Computed values

a-InGaZnO₄, O atom (bonded to 1 In and 3 Zn; 3.18 Å from the defect) at interstitial H (charge +1; as a hydroxyl; nearest metals Zn at 2.3 Å, Ga at 2.4 Å, Zn at 2.8 Å, In at 3.0 Å and Ga at 3.1 Å); r2SCAN (remark: such values missed their lab check; a learned potential made the glass; the structure isn't a minimum in HSE06; includes a lasting rearrangement of the glass); ¹⁷O quadrupolar coupling constant C_Q: 1.68 MHz; EFG asymmetry parameter η: 0.36